We ran HSE06+D3(BJ) on C6H4ClN3 in P-1, triclinic (at 1 gigapascals) and found that its computed minimum direct band gap is 3.694 eV. When CI3F3Si in C2/m, monoclinic (at 4.5 gigapascals) is calculated with r2SCAN+D3(BJ), the computed minimum direct band gap is 2.844 eV. When S in Pnnm, orthorhombic (-1.5% (001) biaxial strain) is calculated with DFT (LDA), the computed minimum direct band gap is 2.115 eV. We ran HISS on C26H17F2NO4 in P-1, triclinic (at 4 gigapascals) and found that its computed minimum direct band gap is 3.808 eV. When Al2SnO4 in Cmcm, orthorhombic is calculated with GW (G0W0 from r2SCAN), the computed minimum direct band gap is 3.220 eV. We ran HSE06+D3(BJ) on As6S2Te7 in C2/m, monoclinic (fixed Sb6S2Te7 cell) and found that its computed minimum direct band gap is 0.439 eV. We ran PBEsol+D3(BJ) on AlSe2 in P1 and found that its computed minimum direct band gap is 1.237 eV. When C2H3AuClN in P21/m, monoclinic is calculated with r2SCAN+D3(BJ), the computed minimum direct band gap is 3.897 eV. We ran B1WC on Al4InN2P3 in R3m, rhombohedral (+1% (0001) biaxial strain) and found that its computed minimum direct band gap is 0.731 eV. When Cu2K4AsSb in Amm2, orthorhombic is calculated with revTPSS, the computed minimum direct band gap is 1.243 eV. When Nb2SrBa3O9 in P-3m1, trigonal (uniaxial strain ε = +2.4% along [11-20]) is calculated with DFT (PBEsol), the computed minimum direct band gap is 3.009 eV. We ran hybrid DFT (HSE06) on Al5In2As4Sb3 in R3m, rhombohedral (uniaxial strain ε = -0.75% along [0001]) and found that its computed minimum direct band gap is 0.376 eV. When Ag2SrSeTe in P3m1, trigonal (-3% (10-10) biaxial strain) is calculated with hybrid DFT (HSE06), the computed minimum direct band gap is 1.170 eV, the strain energy is 12.19 meV/atom and the mean in-plane stress σ∥ (positive = tensile) is -2.428 GPa. We ran mBEEF on GaCd2LiS4 in I-4, tetragonal (+4.5% (001) biaxial strain, out-of-plane dimension fixed) and found that its computed minimum direct band gap is 2.300 eV. We ran HSEsol on GaInCu2S4 in I-42m, tetragonal and found that its computed minimum direct band gap is 1.361 eV and its hole effective mass (harmonic mean over directions) is 0.415 m0. When MgSnPb2Te4 in C2/m, monoclinic is calculated with SOGGA, the computed minimum direct band gap is 0.554 eV. We ran GLLB-SC on Ga5P3As2 in C2, monoclinic ([010]–[001] shear strain: +2.25%) and found that its computed minimum direct band gap is 1.959 eV. When GaP0.6As0.4 (alloy, F-43m) is measured, the smallest direct gap is 2.16 eV (polycrystal, 1e+17 carriers per cm³, 300 K, electroreflectance). When HgCdS2 in Pna21, orthorhombic is calculated with mTASK, the computed minimum direct band gap is 1.642 eV. When SiCl3 in R-3 is calculated with HSE06+D3, the computed minimum direct band gap is 6.577 eV and the hole effective mass (harmonic mean over directions) is 2.419 m0. We ran SCAN0 on Zr2PdS6 in P-1 (on the lattice of Ti2PdS6) and found that its computed minimum direct band gap is 1.709 eV. We ran hybrid DFT (HSE06) on wurtzite ZnPo (+3% (0001) biaxial strain, out-of-plane dimension fixed) and found that its computed minimum direct band gap is 0.241 eV, its strain energy is 16.35 meV/atom and its mean in-plane stress σ∥ (positive = tensile) is 2.895 GPa. When Bi3SbS2Te4 in R3m (-1.2% biaxial strain in the (0001) plane) is calculated with HSE06+D3, the computed minimum direct band gap is 1.148 eV, the strain energy is 2.404 meV/atom and the mean in-plane stress σ∥ (positive = tensile) is -1.044 GPa. When SrCu2O2 in I41/amd (+0.75% uniaxial strain along [110]) is calculated with hybrid DFT (HSE06), the computed minimum direct band gap is 3.252 eV, the hole effective mass (harmonic mean over directions) is 0.837 m0, the strain energy is 0.080 meV/atom and the uniaxial stress σ (positive in tension) is 0.438 GPa. In the lab, SrCu2O2 (I41/amd) shows a band gap of 3.2 eV (p-type). We ran optB88-vdW on Y2MgTe4 in R-3m, rhombohedral (fixed MgBi2Te4 cell) and found that its computed minimum direct band gap is 1.994 eV. We ran M05-2X on PdCaCl6 in R-3m, rhombohedral (remark: doubtful: the run may have ended in a false, metastable or unconverged electronic or spin state) and found that its computed minimum direct band gap is 4.531 eV. We ran HSE12s on Mg3BN3 in P4/mmm, tetragonal (uniaxial strain ε = +1.5% along [001]) and found that its computed minimum direct band gap is 1.771 eV. When In3AlP2Sb2 in Amm2 is calculated with DFT (PBEsol) (remark: doubtful: the gap is so narrow that the bands may be crossed or inverted), the computed minimum direct band gap is 0.054 eV. When CuNa2SbS4 in I-42m, tetragonal is calculated with hybrid DFT (HSE06), the computed minimum direct band gap is 1.810 eV. When InAlGa4Y2N8 in Amm2, orthorhombic is calculated with DFT (LDA), the computed minimum direct band gap is 1.590 eV. When AlInPAs in P3m1, trigonal (uniaxial strain ε = -3% along [1-100]) is calculated with hybrid DFT (HSE06), the computed minimum direct band gap is 1.467 eV, the hole effective mass (harmonic mean over directions) is 0.242 m0, the strain energy is 7.049 meV/atom and the uniaxial stress σ (positive in tension) is -3.054 GPa. We ran hybrid DFT (HSE06) on ScInO3 in Pmn21 and found that its computed minimum direct band gap is 4.098 eV. We ran vdW-DF2 on TiCaSiGeO7 in P1, triclinic (fixed CaZrSiGeO7 cell) and found that its computed minimum direct band gap is 2.751 eV.